First-principles data

| Formula | Space group | Method | Formation energy per atom [eV per atom] |
|---|---|---|---|
| FeSb3C8N8H20F24 | P1, no. 1 | r2SCAN+rVV10 | -1.2 |
| LiInSnO4 | P4122, no. 91 | r2SCAN+rVV10 | -1.9 |
| Tb4Ir7Ge6 | Im-3m | DFT-r2SCAN | -1.0 |
| Sc3Se4 | C2/m, no. 12 | r2SCAN+rVV10 | -2.0 |
| Pt3P2S8 | P-3m1, no. 164 | r2SCAN+rVV10 | -0.4 |
| Na2ZnSe2 | Ibam, no. 72 | r2SCAN+rVV10 | -1.1 |
| Ca2Au5Zn5 | Pmmm | DFT-r2SCAN | -0.5 |
| YGaTeO6 | P-31c, no. 163 | DFT-r2SCAN | -2.3 |
| PrZn8Ti7F48 | R-3 | DFT-r2SCAN | -3.2 |
| Na3Ca3AlP4 | P63mc | DFT-r2SCAN | -1.0 |
| Mg2ZrO4 | C2/m, no. 12 | DFT-r2SCAN | -3.2 |
| MgTi3O | Cmcm, no. 63 | DFT-r2SCAN | -1.1 |
| Tm2TeS2 | Immm, no. 71 | r2SCAN+rVV10 | -2.2 |
| Mn2CoB2 | Cmmm, no. 65 | r2SCAN+rVV10 | -0.4 |
| Th3AsN3 | R-3 | DFT-r2SCAN | -1.8 |
| ordered TbTe0.25S0.75 | P63/mmc, no. 194 | DFT-r2SCAN | -2.1 |
| ZrAuIn | F-43m, no. 216 | r2SCAN+rVV10 | -0.6 |
| Ti7Re(CO3)16 | P-1, no. 2 | DFT-r2SCAN | -1.9 |
| DyIrAl | Pnma | DFT-r2SCAN | -1.0 |
| HoPtSn | P-62m, no. 189 | DFT-r2SCAN | -1.2 |
| YGa3 | P63/mmc | r2SCAN+rVV10 | -0.6 |
| ScRh2Cd | Fm-3m | DFT-r2SCAN | -0.7 |
| RbPd4As2 | Cmmm | DFT-r2SCAN | -0.4 |
| K2CdGeTe4 | I-42m, no. 121 | DFT-r2SCAN | -0.7 |